DFT results

When bütschliite K2CaC2O6 is calculated with WC (remark: doubtful: it includes the strain energy of another functional's geometry), the ΔEf is -2.09 eV/atom.
When ZrPtSi in F-43m is calculated with revTPSS, the ΔEf is -0.99 eV/atom.
When TiNbWAl5 in P4/mmm, tetragonal is calculated with PET-MAD-S 1.6 (machine-learned potential), the ΔEf is -0.25 eV/atom.
When SrCdGe in P-6m2 is calculated with PET-OMat-S (machine-learned potential), the ΔEf is -0.42 eV/atom.
When NaZnN in F-43m is calculated with MACE-MPA-0 (machine-learned potential), the ΔEf is 0.25 eV/atom.
We ran PET-OMAD-S (machine-learned potential) on LuTl3 in Pm-3m and found that its ΔEf is -0.19 eV/atom.
We ran r2SCAN on Nb2MoCN2 in P-6m2, hexagonal and found that its ΔEf is -0.76 eV/atom.
When Ti2VC3 in I4/mmm, tetragonal is calculated with PBEsol, the ΔEf is -0.78 eV/atom.
We ran SevenNet-0 (machine-learned potential) on YAuSn in P63mc, hexagonal and found that its ΔEf is -0.85 eV/atom.
When ZrWSi2 in P-6m2 is calculated with r2SCAN, the ΔEf is -0.21 eV/atom.
When ordered Zr0.25Ti0.75NiSn in P-43m, cubic is calculated with PBEsol, the ΔEf is -0.62 eV/atom.
When Si3HfCN3 in P4mm, tetragonal is calculated with PBE (remark: doubtful: it includes the strain energy of another functional's geometry), the ΔEf is -0.30 eV/atom.
As measured, TiB2 (P6/mmm) has a formation enthalpy of -323.8 kJ/mol (298 K). We ran PBEsol on hexagonal TiB2 and found that its ΔEf is -1.13 eV/atom.
When Ti2Mo3 in R-3m, rhombohedral is calculated with BLYP, the ΔEf is -0.18 eV/atom.
When Ti2CN in P-6m2, hexagonal is calculated with r2SCAN, the ΔEf is -1.37 eV/atom.
When TiHfCN in P4/mmm, tetragonal is calculated with LDA, the ΔEf is -1.60 eV/atom.